{"formula": "freestanding ZrO₂ membrane with (110) faces and 6 cation layers, derived from the tetragonal P42/nmc polymorph", "case": "indexing cell 3.6 Å × 3.6 Å × 5.2 Å, HF uptake of 2 per 26 Å² per side", "xc": "HSE06 on r2SCAN+rVV10 geometries", "remark": "not checked against measurements; the bare film is only metastable; it may have no barrier to the lower form; only metastable", "[E(slab + n HF) − E(bare slab) − n E(HF)]/n [eV]": -2.234}